DFT results

Compound & Space group & System & expt. & Functional & Remark & Electron effective mass m* [m_0] \\
\hline
Mg$_{3}$Sb$_{2}$O$_{8}$ & Cmce & - & - & MS-PBEl & - & 0.34 \\
Cd$_{3}$MgSeTe$_{3}$ & R3m & - & - & GGA-PBEsol & - & 0.08 \\
PtN2 & Pa-3 & +0.8% biaxial strain in the (001) plane & - & DFT-LDA & doubtful & 0.54 \\
Rb$_{2}$GeBr$_{4}$ & I4/mmm & - & - & r²SCAN & - & 0.20 \\
C$_{6}$H$_{8}$Cl$_{2}$N$_{2}$Pd & P2/c & (010) biaxial strain, ε = +1% & - & r²SCAN+rVV10 & - & 1.71 \\
K$_{3}$AsP$_{2}$ & C2/c & uniaxial strain ε = +0.8% along [100] & - & DFT-LDA & - & 0.90 \\
Cu$_{4}$Mg$_{2}$SiGeS$_{6}$Se$_{2}$ & Cm & under 20 GPa pressure & - & HSE & - & 0.42 \\
AuPS2 & Pm & - & - & rev-vdW-DF2 & - & 0.35 \\
C27H20OSe2 & P-1 & - & - & r²SCAN & - & 3.96 \\
ZrOs2Sn & Fm-3m & - & - & optB86b-vdW & doubtful & 0.55 \\
CuAlS$_{2}$ & R-3m & constrained to the ScCuS$_{2}$ lattice & unstrained CuAlS2 (I-42d): electron mass 0.12 m_e (single crystal, exciton reflectivity analysis) & GGA-PBEsol & - & 0.38 \\
Rb$_{3}$AsS$_{4}$ & I-43m & - & - & AM05 & doubtful & 0.97 \\
Ta$_{2}$O$_{5}$ & Pbam & uniaxial strain ε = +2% along [100] & - & mBJ & - & 0.83 \\
C$_{4}$H$_{7}$BrINS$_{2}$ & Cc & ε = -4.5% along [100], all other strain components zero & - & rVV10 & doubtful & 7.88 \\
Bi$_{2}$Ge$_{2}$O$_{7}$ & Fd-3m & - & - & HSE & - & 0.54 \\
C$_{6}$Cl$_{4}$O$_{2}$ & P2$_{1}$/c & (001) biaxial strain, ε = +1.5% & - & HSE06+D3 & doubtful & 4.86 \\